DFT results

With LAK, we obtain for the (110) face of NaCl-type SnSe (10.5 Å slab) an E_vac − E_F of 3.94 eV. Experimentally, SnSe (Pnma) has a work function of 3.9 eV. With PBE0@PBE, we obtain for a (010) film of CaF2 (about 8 Å thick, with Cl for the outermost F) a computed minimum direct band gap of 5.870 eV. With GGA-PBEsol, we obtain for the (100) surface of HfTiCSi [Pmn21] (9.1 Å film) a specific surface energy of 2.34 J/m^2. With GGA-PBEsol, we obtain for Sn3SiO8 [C2] (remark: doubtful: it includes the strain energy of another functional's geometry) a formation enthalpy of -1.70 eV/atom. With GGA-PBEsol, we obtain for Pt2Si3 [P6_3/mmc] an electronic DOS in a window of about ±0.2 eV centered on the Fermi energy of 0.309 states/eV per atom. Calculations on the (010) face of Sc2InAlN4 [C2/m] (7.9 Å slab) with DFT-LDA (remark: doubtful: it includes the strain energy of another functional's geometry) yield a specific surface energy of 2.59 J/m^2. Calculations on a V_O× center in cubic perovskite BaMoO3 [Pm-3m] (cell size N_atoms = 40) with r²SCAN yield an electronic DOS in a window of about ±0.4 eV centered on the Fermi energy of 0.422 states/eV per atom. With DFT-LDA, we obtain for a neutral Sn vacancy (next to 3 S and 3 Se) in Sn4S5Se3 [R3m] (24-atom cell, from the pure elements) (remark: doubtful) a defect formation energy of 5.04 eV. Calculations on a V_Sb× center in CoSb3 [Im-3] (cell size N_atoms = 32) with r²SCAN (remark: doubtful: the moment doesn't fit the electron count, so bands are partly filled on this k-mesh) yield a net μ_spin per cell of 1.5 Bohr magnetons and a largest local spin magnetic moment μ_spin of 0.782 Bohr magnetons. With GGA-PBE, we obtain for Ca3Ag3As2P [P-62c] (remark: doubtful: it includes the strain energy of another functional's geometry) a formation enthalpy of -0.77 eV/atom. Calculations on the (0001) surface of Zr3CN [R-3] (10.5 Å film) with GGA-PBEsol yield an electronic DOS in a window of about ±0.2 eV centered on the Fermi energy of 0.732 states/eV per atom. With GGA-PBEsol, we obtain for the (11-20) surface of SrSnMoO6 [P312] (8.0 Å film) a specific surface energy of 0.86 J/m^2. Calculations on a V_Sc× center in ScAl3C3 [P6_3/mmc] (56-atom supercell, referenced to the pure elements) with DFT-LDA (remark: doubtful: it includes the strain energy of another functional's geometry) yield a defect formation energy of 7.02 eV. With GGA-PBEsol, we obtain for MgHg3Te4 [P-43m] an E_mix (ref. MgTe and HgTe, both F-43m) of 11.46 meV per atom. Calculations on Pt4Ag4Mg3Pb [Pmm2] with MACE-MPA-0 (machine-learned potential) (remark: doubtful: the cell and its end members may not have kept one structure) yield an E_mix (ref. PtAgPb and PtAgMg, both Imma) of -1.263 meV per atom. With GGA-PBEsol, we obtain for a Ge_C center (next to 1 Nb, 4 Ta and 1 Ti) in TiTa2NbC4 [Cmmm] (doped with 25% germanium) an electronic DOS in a window of about ±0.4 eV centered on the Fermi energy of 0.399 states/eV per atom.